DFT results

V₆RhSi (Pm-3, #200), As dopant on a Si site, 1-in-4 replacement by r2SCAN+SOC -> substitution energy 0.23 eV
FeIrGa(10-10) surface (P-62m, #189), 10.3 Å thick by r²SCAN -> work function 4.87 eV
ScRhCoIn (F-43m, #216) by r2SCAN+SOC -> density of states within about 0.4 eV of the Fermi level 0.397 states/eV per atom
PbCdZn6Se8 (P-42m), neutral Zn vacancy (site 2 of 3), 32-atom cell, from the pure elements by BEEF-vdW (remark: doubtful: it includes the strain energy of another functional's geometry) -> formation energy 1.32 eV
CaLaO₄(010) surface (Cm, #8), 6.0 Å thick by AM05 (remark: doubtful: it includes the strain energy of another functional's geometry) -> surface energy 0.81 J/m2
TiMoReS6, neutral S vacancy (next to 2 Mo and 1 Ti) in a sheet, 27-atom cell by TASK -> density of states within about 0.4 eV of the Fermi level 0.203 states/eV per atom
SrCaRh2Ge2 (P4mm), Sc substituting for Ca, 1 in 4 by MS0 -> density of states within about 0.4 eV of the Fermi level 0.507 states/eV per atom
LaAgSeTe (P21/c), Co substituting for Ag, 25% Co by B3PW91 -> calculated widest gap near the Fermi level 1.363 eV, calculated gap between filled and empty levels 1.363 eV, net spin moment of the cell 2 μB, largest spin moment on one atom 1.901 μB
HfTaMn₂ (P4/mmm, #123), Sc dopant on a Hf site, 1-in-8 replacement by MACE-MPA-0 (machine-learned potential) -> substitution energy 0.55 eV
Ba3Zr2TaO9 (P-3m1), Cl substituting for O (next to 2 Zr), 1 in 18 by rev-vdW-DF2 -> density of states within about 0.4 eV of the Fermi level 0.219 states/eV per atom
Heusler MnFe₂Si, Ru dopant on a Fe site, 1-in-16 replacement by MACE-MPA-0 (machine-learned potential) -> substitution energy 0.02 eV
Y₈CoAu₂ (C2/m, #12) by GGA-PBEsol -> volume 25.2 Å³/atom
Mg₃Ir₂RhIn₃ (P-62m, #189) by SCAN+rVV10 (remark: doubtful: it includes the strain energy of another functional's geometry) -> formation energy -0.39 eV/atom
Ca₂IrAgC (P4/mmm, #123), neutral Xe in an interstitial position, supercell size: 30 atoms by OFR2 -> density of states within about 0.4 eV of the Fermi level 0.334 states/eV per atom
Sc2V3O8 (C2/m) by r2SCAN+rVV10 (remark: doubtful: it includes the strain energy of another functional's geometry) -> formation energy -3.17 eV/atom
LiF₂H (R-3m, #166), neutral vacancy on the F sublattice, 32-atom supercell, referenced to the pure elements by DFT-LDA (remark: doubtful: it includes the strain energy of another functional's geometry) -> formation energy 6.89 eV